First-principles data

VCo2Si3 (space group R3m, No. 160) / r2SCAN / heat of formation: -0.43 eV/atom
Hf2Zr2Al3 (space group P6/mmm, No. 191) / LDA (remark: doubtful: it includes the strain energy of another functional's geometry) / heat of formation: -0.42 eV/atom
In7GaSb5As3 (space group P3m1, No. 156) / r2SCAN / heat of formation: -0.24 eV/atom
Ti2TaNbNi2Al10 (space group I4/mmm) / r2SCAN / heat of formation: -0.31 eV/atom